HSE06 hybrid DFT run on Ga2SiTe (I-42d) finished: formation energy from the elements = -0.2 eV/atom
r2SCAN+rVV10 run on Sb2S3 (P2_1/m) finished: formation energy from the elements = -0.3 eV/atom [experimental value: Sb2S3 (amorphous, orange): formation enthalpy -0.312 eV/atom (298 K)]
optB88-vdW run on YScIn2N4 (C2/m) (remark: doubtful: it includes the strain energy of another functional's geometry) finished: formation energy from the elements = -0.9 eV/atom
GGA-PBEsol run on Pb2Sn4CdHgTe8 (Fmmm) finished: formation energy from the elements = -0.3 eV/atom
GGA-PBEsol run on Ti5MnIr6 (P2/m) (remark: not the ground state) finished: formation energy from the elements = -0.8 eV/atom
AM05 run on ZrCr3Mo3P4 (P-6m2) (remark: doubtful: it includes the strain energy of another functional's geometry) finished: formation energy from the elements = -0.6 eV/atom
PET-MAD-S 1.6 (machine-learned potential) run on Li2CdGe (Fm-3m) finished: formation energy from the elements = -0.3 eV/atom
BLYP run on TaPt2Ni (Pmmn) (remark: doubtful: it includes the strain energy of another functional's geometry) finished: formation energy from the elements = -0.6 eV/atom
HSE06 hybrid DFT run on La2YIn3Se6 (C2/m) finished: formation energy from the elements = -1.5 eV/atom
r2SCAN meta-GGA run on ScHf5C6 (C2/m) finished: formation energy from the elements = -1.0 eV/atom
GGA-PBEsol run on Zr2TaGe2 (P4/mbm) finished: formation energy from the elements = -0.8 eV/atom
MS1 run on Pd3Se2 (R32) (remark: doubtful: it includes the strain energy of another functional's geometry) finished: formation energy from the elements = -0.3 eV/atom
GGA-PBEsol run on ZrNiSi2 (Cmcm) finished: formation energy from the elements = -0.8 eV/atom
BLYP run on La3NbO7 (Cmcm) (remark: doubtful: it includes the strain energy of another functional's geometry) finished: formation energy from the elements = -3.6 eV/atom
r2SCAN+D3(BJ) run on ZrSnSe4 (P2/c), sheet, 1 layer finished: formation energy from the elements = -0.9 eV/atom
DFT-LDA run on Ba3Ga2Si4 (C2/m) (remark: doubtful: it includes the strain energy of another functional's geometry) finished: formation energy from the elements = -0.5 eV/atom